Computed values

Compound; Symmetry; Case; Theory; Remark; Result
TiHF2⁺ → TiF2⁺ + H (gas phase); -; -; ωB97M-V//ωB97X-D3(BJ); not checked against measurements; dissociation energy at 0 K 1.59 eV
α-quartz silicon(IV) oxide; #154; osmium on the silicon site (OsSi), net spin 0 μB at charge 0 and 1 μB at charge -1, in a metastable form at charge -1; DFT-r2SCAN; "the spin is unsure; a lower electronic state was found; the carrier changes its orbital on the way; a real capture probably passes through an excited state; from an extrapolated curve; such barriers missed their lab check, and real ones can be far lower"; "classical capture barrier from the configuration-coordinate curves (electron capture at charge 0) 0.05 eV; classical capture barrier from the configuration-coordinate curves (hole capture at charge -1) 1.09 eV"
amorphous oxide of Ga and Zn in the atomic ratio 1:1; -; "Zn atom (bonded to 4 O; 3.65 Å from the defect) at an O vacancy holding one H (charge +1; as H on metal; the missing O was bonded to 2 Ga and 2 Zn; nearest metals Zn at 1.8 Å, Zn at 2.0 Å, Ga at 2.5 Å, Zn at 3.0 Å and Ga at 3.0 Å)"; DFT-r2SCAN; "not checked against measurements; a learned potential made the glass; without the cell's charged background, about 0.2 eV higher per unit of positive charge; with the core hole its sign may differ"; "initial-state Zn 1s binding-energy shift (relative to its element's mean in the defect-free film) 0.14 eV; initial-state Zn 1s binding-energy shift (relative to the same atom without the defect) 0.10 eV"
clean Ru(0001) surface versus an a-SiO2 surface with 4.1 OH groups per nm²; -; "initial uptake of pentakis(dimethylamido)tantalum after the inhibitor acetic acid (100 Pa; a full layer wherever it stays), precursor at 10 Pa"; transition-state theory on optB88-vdW//r2SCAN+rVV10 (no better than guessing on published processes); "r2SCAN+rVV10 missed its lab check on sticking probabilities; first steps on ideal surfaces, not a film's selectivity; one patch of a glass that a learned potential made; the slab has a lower form; this approach missed its lab check on selectivity; uptake on Ru(0001) is rough"; log10 of the uptake rate on Ru(0001) over that on SiO2 (150 °C) -44.1
gas-phase dissociation BMeF2 → BMeF + F; -; -; r2SCAN-D4//ωB97X-D3(BJ); not checked against measurements; bond dissociation energy at 0 K 7.23 eV
InGaZnO4 with an amorphous structure; -; "O atom (bonded to 2 In and 2 Zn; 3.87 Å from the defect) at an O vacancy holding one H (charge -1; as H on metal; the missing O was bonded to 1 In, 1 Ga and 1 Zn; nearest metals In at 1.9 Å, Ga at 2.1 Å, Zn at 2.1 Å, Ga at 2.8 Å and Ga at 3.2 Å)"; HSE06 on r2SCAN geometries; "such values missed their lab check; a learned potential made the glass; it may ionize in a larger cell; metals trap two of the electrons, and in HSE06 such forms are almost never as stable as charge +1"; quadrupole coupling C_Q of ¹⁷O -1.95 MHz
reaction Rh(acac)3(g) + 57/2 O3(g) → Rh(s) + 9 CO2(g) + 6 CO(g) + 57/2 O2(g) + 21/2 H2O(g); -; acac: acetylacetonate; optB88-vdW//rev-vdW-DF2; this method missed its lab check, putting depositions too far uphill; "electronic reaction energy -90.34 eV; reaction free energy with each gas at 1 bar (200 °C) -107.89 eV; reaction free energy with each gas at 1 bar (300 °C) -111.53 eV; reaction free energy with each gas at 1 bar (400 °C) -115.09 eV"
one W adatom on W(110) with substitutional Bi at x = 0.25 in the first atomic layer; -; -; r2SCAN+rVV10; "this method missed its lab check on metal adatoms; the adatom is metastable, as it's lower once it enters or rearranges the surface; the added element's arrangement is assumed"; adsorption energy from the free atom (negative if bound) -5.583 eV
hydroxylated bixbyite In2O3(111), with 3.4 bridging OH per nm²; -; "surface In atom (bonded to 5 O; 1.5 Å below the adsorbate-free surface's top heavy atom) beside the adsorbed product of the step O-H* + Hf(NEtMe)4 → O-Hf(NEtMe)3* + HNEtMe, coverage 0.56 per nm²"; PBEsol ΔSCF on r2SCAN+rVV10 geometries; "its lab check passed, but had no case like this; its calibration, in a metal, may not carry over; the product may have lower forms; less sure, as electrons probably drifted into a level that the hole pulls down"; core-level In 3d5/2 binding energy (from the vacuum level of the adsorbate-free surface, calibrated to one measured line) 448.55 eV
a-In–Ga–Zn–O with cation ratio In:Ga:Zn = 1:1:4; -; "O atom (bonded to 1 In, 1 Ga and 1 Zn; to 1 In, 1 Ga and 2 Zn without the defect; 3.06 Å from the defect) at an O vacancy (charge +2; the missing O was bonded to 1 In and 3 Zn; nearest metals Zn at 1.9 Å, Zn at 2.1 Å, In at 2.2 Å, Zn at 2.5 Å and Zn at 3.6 Å)"; DFT-r2SCAN; "not checked against measurements; a learned potential made the glass; without the cell's charged background, about 0.2 eV higher per unit of positive charge; with the core hole its sign may differ"; "initial-state O 1s binding-energy shift (relative to its element's mean in the defect-free film) 0.45 eV; initial-state O 1s binding-energy shift (relative to the same atom without the defect) 0.51 eV"
gas-phase reaction HfCp2Cl2 + C6H5OH → Hf(OC6H5)Cp2Cl + HCl; -; "second reactant: a molecular model of a phenolic hydroxyl; surface modeled: an oxidised carbon mask, or a resist"; PW6B95-D3(BJ)//ωB97X-D3(BJ); not checked against measurements; reaction enthalpy at 298 K 21.2 kJ/mol
rhodium in place of an tantalum atom in amorphous Ta4N; -; mean over sites; DFT-r2SCAN; a learned potential made the glass; "Bader charge of Rh -1.09 e; Bader volume of Rh 19.2 Å³; magnetic moment of Rh 0.0 μB; distance from Rh to its nearest atom 2.31 Å"
an adlayer of CO on Mo(110); -; 1.12 nm² cell; RPBE//rev-vdW-DF2; -; "mean adsorption energy per adsorbate (negative if bound) (0.9 per nm²) -1.35 eV; mean adsorption energy per adsorbate (negative if bound) (3.6 per nm²) -1.43 eV; mean adsorption energy per adsorbate (negative if bound) (5.3 per nm²) -1.39 eV; mean adsorption energy per adsorbate (negative if bound) (7.1 per nm²) -1.39 eV; mean adsorption energy per adsorbate (negative if bound) (8.9 per nm²) -1.34 eV; mean adsorption energy per adsorbate (negative if bound) (10.7 per nm²) -1.29 eV"
a-In–Ga–Zn–O with cation ratio In:Ga:Zn = 5:1:3; -; "Zn atom (bonded to 5 O; 3.86 Å from the defect) at an O vacancy holding two H (charge 0; as two H on metals; the missing O was bonded to 3 In and 1 Ga; nearest metals Ga at 1.9 Å, In at 2.3 Å, In at 2.3 Å, In at 2.4 Å and In at 3.5 Å)"; LAK on r2SCAN geometries; "such values missed their lab check; a learned potential made the glass"; quadrupole coupling C_Q of ⁶⁷Zn -7.1 MHz
bare Ru(0001); -; "reaction C3H7O* → C3H6O + H* at a full inhibitor layer of isopropanol (bound by iPrOH → C3H7O* + ½ H2; 3.8 per nm²), 1.57 nm² cell"; transition-state theory on optB88-vdW//r2SCAN+rVV10; "r2SCAN+rVV10 missed its lab check on layers' densities and losses; a higher saddle may lie on the way; the loss may only thin the layer"; "log10 of the net rate per site in s⁻¹, ignoring competing reactions (150 °C) 4.2; log10 of the net rate per site in s⁻¹, ignoring competing reactions (250 °C) 5.9; log10 of the net rate per site in s⁻¹, ignoring competing reactions (350 °C) 7.1; log10 of the net rate per site in s⁻¹, ignoring competing reactions (450 °C) 8.0"
elemental silicon; -; divacancy (V2) (VSi–VSi), net spin 0 μB at charge 0 and 1 μB at charge -1; DD-r2SCAN; "may be a broken-symmetry spin state; the spin is unsure; such values missed their lab check"; "vertical emission energy if radiative (electron capture at charge 0) 0.26 eV; vertical photoionization energy (electron release from charge -1) 0.63 eV; vertical emission energy if radiative (hole capture at charge -1) 0.52 eV; vertical photoionization energy (hole release from charge 0) 0.89 eV"
gas-phase silylation reaction RhCl(CO)2 + Si2H6 → Rh(SiH3)(CO)2 + SiH3Cl; -; -; r2SCAN-D4//ωB97X-D3(BJ); "not checked against measurements; the saddle lies below the separated products"; activation enthalpy at 298 K (from separated reactants, singlet path) -94.7 kJ/mol
SiO2/Si0.75Ge0.25(110) strained to Si; -; Si dangling bond (backed by three Si, a centre of the Pb family) near the interface, 0.9 Å into the Si0.75Ge0.25 from interface 1, total charge 0, reaction: Si• + H2O → Si-OH + H; LC-ωPBE + transition-state theory with a kT/h prefactor; "one path at one site in one model; the bonds that change differ from those named; the released atom ends up bonded, not free; not checked against measurements"; "log10 of the zero-point-corrected reverse rate per second (at 125 °C) 1.5; log10 of the zero-point-corrected reverse rate per second (at 400 °C) 6.4"
unsupported 8-cation-layer ZrO2 (010) slab cleaved from the centrosymmetric orthorhombic Pbcn phase; -; indexed on a 5.0 × 5.6 × 5.2 Å cell, bare; PBEsol on r2SCAN+rVV10 geometries; "not checked against measurements; the Pbcn crystal isn't quite a minimum; the film left that phase as it relaxed, and what it became depends on the search"; "excess energy per surface area (mean of both faces, relative to the crystal) 0.996 J/m²; energy relative to the bulk monoclinic (P21/c) phase 362.1 meV per cation; magnitude of the difference between its faces' vacuum levels 0.00 eV"
beta-trisilicon tetranitride; #176; scandium on the silicon site (ScSi), net spin 1 μB at charge 0 and 0 μB at charge -1; DD-r2SCAN + one-dimensional multiphonon theory with HSE06 coupling; "from an extrapolated curve; near or past the s-wave limit, so it only shows fast capture; such values missed their lab check badly, and real capture can be far faster"; direct multiphonon capture cross-section at 300 K (hole capture at charge -1) 8.3e-14 cm²
otherwise clean Si(001)-2×1 with one Ge atom substituted at the nearest equivalent top-layer site that is not bonded to the site; -; "reaction SiH2Cl* → SiHCl* + H* (decomposition of an adsorbed fragment; the group's H moves to a surface Si atom that is three or more bonds from its site, and its Si atom bonds to a surface Ge atom that is two bonds from its site) at the two atoms of one dimer (Si-SiH2Cl and Si-Cl), 2.36 nm² cell"; RPBE//r2SCAN+rVV10; "not checked against measurements; a bare dimer is flat rather than buckled in some state"; "reaction energy 0.03 eV; reaction energy (to the product, at the best site found) -0.70 eV"
the reaction Ti(CH3)Br3* + H* → TiBr3* + CH4* on Al-terminated Al3Ti(110); -; -; harmonic transition-state theory on RPBE//rev-vdW-DF2; the program warned about an electronic state; log10 of the backward rate constant in s⁻¹ (300 °C, per site at unit coverages) -2.2
single Al atom on a pristine graphene monolayer without a substrate; -; -; rev-vdW-DF2 on r2SCAN+rVV10 geometries; "the same calculation in r2SCAN+rVV10 missed its lab check; may not be converged"; "binding energy (at its deepest site, against the free atom, positive if bound) 1.14 eV; energy relative to the free atom (at the transition state for passing through) 7.26 eV"
rhombohedral germanium(II) telluride; -; sodium on the germanium site (NaGe); DD-RSH-CAM + a hydrogenic model with r2SCAN's band mass; "spin-orbit coupling matters here, and is left out; this method missed its lab check"; "transition level above valence band (0/-1) 0.00 eV; transition level below conduction band (0/-1) 0.55 eV"
a shorted capacitor of tetragonal (P4mm) BaTiO3 (001) between RuO2-ended SrRuO3(001) electrodes; -; 17 cation planes thick, ending in BaO, at -2% biaxial strain, cubic perovskite SrRuO3 strained to fit the film, abrupt single-domain model, planes counted from the interface that the polarization points away from; r2SCAN+rVV10; not checked against measurements; "out-of-plane polar cation-anion offset in cation plane 13 0.13 Å; out-of-plane polar cation-anion offset in cation plane 14 0.15 Å; out-of-plane polar cation-anion offset in cation plane 15 0.13 Å; out-of-plane polar cation-anion offset in cation plane 16 0.14 Å; out-of-plane polar cation-anion offset in cation plane 17 0.15 Å"
aqueous conversion of [Hf(H3SiO4)(OH)(H2O)5]²⁺ (distorted pentagonal bipyramidal, singlet, ligand bound by 1 O, protonated at O ×3) to [Hf(H3SiO4)(OH)(H2O)6]²⁺ (dodecahedral, singlet, ligand bound by 1 O, protonated at O ×3); -; "balanced by liquid water; ligand, in any protonation state: silicate"; LC-ωPBE-D3(BJ)/SMD//B3LYP-D4 with no outer waters; not checked against measurements; standard Gibbs energy change at 25 °C 15.2 kJ/mol
free-standing monolayer phosphorene; -; -; DFT-HSE06; such values missed their lab check; valence band maximum relative to the vacuum level -5.46 eV
coherently strained Zn on Zr(0001); -; 3 monolayers; r2SCAN+rVV10; the slab's magnetism may be an artefact; "work function 3.90 eV; shortest distance from the first layer to substrate Zr 2.91 Å; magnitude of the top layer's Hirshfeld spin moment per atom 0.00 μB"
gas-phase dissociation Ta(NEt2) → Ta + NEt2; -; -; PBE0-D3(BJ)//ωB97X-D3(BJ); "not checked against measurements; an atom's spin-orbit lowering may be too small"; bond dissociation energy at 0 K 3.53 eV
gaseous C2F3Br; -; name: bromotrifluoroethylene; ωB97M-V//ωB97X-D3(BJ); -; "Br 4p share of the extra electron's orbital in the relaxed anion 45 %; C 2p share of the extra electron's orbital in the relaxed anion 26 %; C 2s share of the extra electron's orbital in the relaxed anion 16 %; F 2p share of the extra electron's orbital in the relaxed anion 7 %; share of the extra electron's orbital in the relaxed anion that lies outside the free atoms' occupied shells 4 %; root-mean-square radius of the extra electron's orbital in the relaxed anion 1.8 Å"
slab of Pca2_1 HfO2(111) in contact on both sides with the (111) surface of short-circuited copper electrodes; -; 6 cation planes thick, fcc Cu strained to fit the film, abrupt single-domain model, polarization counted from cubic fluorite; r2SCAN+rVV10; not checked against measurements; "lower principal strain of the electrode to fit the film (positive if tensile) -6.2 %; higher principal strain of the electrode to fit the film (positive if tensile) -3.7 %"
short-circuited TaN(111)/HfO2(001)/TaN(111) capacitor with a polar Pca2_1 film and Ta-terminated electrodes; -; 8 cation planes thick, rock-salt TaN strained to fit the film, abrupt single-domain model, polarization counted from cubic fluorite; LDA on r2SCAN+rVV10 geometries; "the same calculation in r2SCAN+rVV10 missed its lab check; an electrode reconstructed; includes any change in the interface's bonding"; change in the electron barrier on polarization switching (pointing away from the electrode minus toward it) -0.60 eV